Q: What does r2SCAN+rVV10 give for SrGaAlSe4 (P4/nbm)?
A: The volume per atom is 26.5 Å³ per atom.

Task: estimate the WC result for MgZnHfO4 (Cm).
Answer: volume per atom 12.9 Å³ per atom

Q: What does PET-OMat-S (machine-learned potential) give for Ag5Al (P-62m)?
A: The volume per atom is 17.4 Å³ per atom.

Task: estimate the GGA-PBEsol result for CrIrNi (P21/m).
Answer: volume per atom 11.9 Å³ per atom

Task: estimate the GGA-PBEsol result for AgHg2GaS4 (I-42m).
Answer: volume per atom 23.2 Å³ per atom

Q: What does SevenNet-0 (machine-learned potential) give for Ba2AgPd3Zn4 (C222)?
A: The volume per atom is 22.6 Å³ per atom.

Q: What does r²SCAN give for Mg2ZnS2Se (Cmc21)?
A: The volume per atom is 22.7 Å³ per atom.

Q: What does GGA-PBEsol give for Er2Ru3AuSn2 (P-4m2)?
A: The volume per atom is 17.8 Å³ per atom.

Q: What does MACE-MPA-0 (machine-learned potential) give for Sr2CrReO6 (Fm-3m)?
A: The volume per atom is 12.4 Å³ per atom.

Q: What does Stillinger-Weber (force field) give for ordered HgSe0.25S0.75 (Cm)?
A: The volume per atom is 25.8 Å³ per atom.

Q: What does HSE give for Ti3VMoC5 (Cm)?
A: The volume per atom is 9.7 Å³ per atom.

Q: What does PET-OMAD-S (machine-learned potential) give for Zn2SiSe4 (I-42d)?
A: The volume per atom is 22.7 Å³ per atom.